{"compound": "CaRu2BSn2", "space_group": "P4/mmm", "method": "DFT (LDA)", "average volume per atom [Å3/atom]": 17.6}
{"compound": "Zr2CSi", "space_group": "Pmn21", "method": "DFT-PBEsol", "a [Å]": 3.214, "unit-cell edge length b [Å]": 7.164, "c-axis lattice parameter [Å]": 5.218, "ρ_calc [g/cm³]": 6.152, "mean nearest-neighbour distance [Å]": 2.337, "shortest nearest-neighbor distance [Å]": 2.303}
{"compound": "Ga4N3P", "space_group": "R3m", "system": "(11-20) surface, 5.0 Å film", "method": "hybrid DFT (HSE06)", "E_vac − E_VBM [eV]": 5.62}
{"compound": "Co4Pt6Ni2Cu3Au", "space_group": "P1", "method": "DFT (r2SCAN)", "remark": "doubtful: it includes the strain energy of another functional's geometry", "E_f [eV atom⁻¹]": -0.06}
{"compound": "Hf4Zr3C7", "space_group": "R-3m", "system": "neutral Zr_Hf defect (site 1 of 2), 42-atom cell, from the pure elements", "method": "SevenNet-0 (machine-learned potential)", "formation enthalpy [eV]": 0.29}
{"compound": "WMo2S5Te", "space_group": "P3m1", "system": "neutral W_Mo defect (next to 3 S and 3 Te), 36-atom cell, from the pure elements", "method": "hybrid DFT (HSE06)", "remark": "doubtful: it includes the strain energy of another functional's geometry", "formation enthalpy [eV]": 0.41}
{"compound": "Ni2GaGe2", "space_group": "Pmmn", "method": "SevenNet-0 (machine-learned potential)", "E_f [eV atom⁻¹]": -0.25}
{"compound": "Sn2GeSeTe2", "space_group": "P3m1", "system": "Bi_Se defect (next to 6 Sn), 1 in 6", "method": "LDA (VWN)", "computed max. energy gap near E_F [eV]": 0.201, "computed HOMO-LUMO gap [eV]": 0.000}
{"compound": "ZnGa2Te4", "space_group": "I-42m", "method": "PET-MAD-S 1.6 (machine-learned potential)", "E_f [eV atom⁻¹]": -0.48}
{"compound": "vanadium phosphide(100) surface", "space_group": "I41md", "system": "14.1 Å film", "method": "r²SCAN+rVV10", "electron work function [eV]": 4.85}
{"compound": "YZrBi", "space_group": "P4/nmm", "method": "MACE-MPA-0 (machine-learned potential)", "average volume per atom [Å3/atom]": 26.8}
{"compound": "scheelite hafnium germanate", "system": "Mn_Hf defect, 1 in 4", "method": "MS1", "computed max. energy gap near E_F [eV]": 1.700, "computed HOMO-LUMO gap [eV]": 1.700}
{"compound": "CdZn5S4Se2", "space_group": "Pm", "system": "neutral Se_S defect (site 3 of 4), 24-atom cell, from the pure elements", "method": "MACE-MPA-0+D3(BJ) (machine-learned potential)", "formation enthalpy [eV]": 0.38}
{"compound": "CoNi3Cu4", "space_group": "P4mm", "system": "Mg_Cu defect (site 2 of 3), 1 in 16", "method": "DFT (r2SCAN)", "energy of substitution [eV]": -0.04}
{"compound": "Pt2B", "space_group": "P63/mmc", "system": "In_Pt defect, 1 in 16", "method": "r²SCAN+SOC", "energy of substitution [eV]": -0.36}
{"compound": "Ga2Al3P5", "space_group": "I-4m2", "system": "S_P defect (site 1 of 3), 1 in 25", "method": "DFT (r2SCAN)", "remark": "doubtful", "energy of substitution [eV]": 0.35}
{"compound": "Ba2LiAg3In3Ge", "space_group": "P-4m2", "method": "DFT-PBEsol", "589 nm reflectivity [%]": 64.36, "589 nm refractive index": 1.667, "extinction coefficient k at 589 nm": 3.405, "193 nm refractive index": 0.861, "extinction coefficient k at 193 nm": 1.628}
{"compound": "HfNi2Si2(100) surface", "space_group": "P4/nmm", "system": "5.5 Å film", "method": "HISS", "remark": "doubtful: it includes the strain energy of another functional's geometry", "surface formation energy [J m-2]": 2.36}
{"compound": "Mg2In9Sn", "space_group": "P4/mmm", "system": "Cu_Mg defect, 1 in 4", "method": "optPBE-vdW", "remark": "doubtful: it includes the strain energy of another functional's geometry", "energy of substitution [eV]": 0.64}
{"compound": "Ba3In2O5Te", "space_group": "P4/mmm", "method": "MACE-MPA-0 (machine-learned potential)", "average volume per atom [Å3/atom]": 20.4}
{"compound": "HfZr3Nb2V2N8", "space_group": "P1", "method": "hybrid DFT (HSE06)", "remark": "doubtful: the cells may differ in a second way, such as a distortion that only some of them made, so their differences needn't come from the stated change", "energy of mixing ΔE_mix (reference states: Hf2NbVN4 and Zr2NbVN4, both in space group Cm) [meV per atom]": -3.905}
{"compound": "MgZn4S3Te2", "space_group": "R3m", "method": "OFR2", "remark": "doubtful: it includes the strain energy of another functional's geometry", "E_f [eV atom⁻¹]": -0.72}
{"compound": "tantalum disulfide", "space_group": "R-3m", "method": "rVV10", "a [Å]": 3.405, "c-axis lattice parameter [Å]": 36.19, "observed": "a = 3.32 Å (γ, C19 type, X-ray diffraction)"}
{"compound": "TaRhNi2", "space_group": "Amm2", "system": "neutral V_Ni defect (site 1 of 3), 32-atom cell", "method": "DFT (r2SCAN)", "mean outward relaxation of the nearest neighbours around the defect [Å]": -0.008, "maximum host-atom displacement [Å]": 0.085}
{"compound": "CoMoP2(11-20) surface", "space_group": "P63/mmc", "system": "8.2 Å film", "method": "WC", "remark": "doubtful: it includes the strain energy of another functional's geometry", "surface formation energy [J m-2]": 2.58}
{"compound": "NbMo5PtAg", "space_group": "Pmm2", "method": "SOGGA11", "density of states N(E) averaged over approximately E_F ± 0.4 eV [states/eV per atom]": 1.014}
{"compound": "Mn5Si3-type Zr5Si3", "system": "Co_Si defect, 1 in 12", "method": "DFT-PBEsol", "remark": "doubtful", "energy of substitution [eV]": 2.49}
{"compound": "xenotime-type scandium arsenate(110) surface", "system": "9.5 Å film", "method": "SCAN", "E_vac − E_VBM [eV]": 8.25}
{"compound": "Sc3SiSe", "system": "(100) film, about 15 Å thick (on the ordered crystal's own axes), with Fe for the outermost Sc", "method": "DFT-PBEsol", "electron work function [eV]": 4.50}
{"compound": "V4GaGeC2", "space_group": "P-6m2", "method": "PET-MAD-S 1.6 (machine-learned potential)", "average volume per atom [Å3/atom]": 11.8}
{"compound": "MgFe4Rh5(110) surface", "space_group": "P4/mmm", "system": "8.4 Å film", "method": "HSE03", "net magnetic moment μ [μB/atom]": 1.82}
{"compound": "RuCo2CuAl4", "space_group": "C2/m", "system": "Ni_Co defect, 1 in 8", "method": "hybrid DFT (HSE06)", "energy of substitution [eV]": -0.47}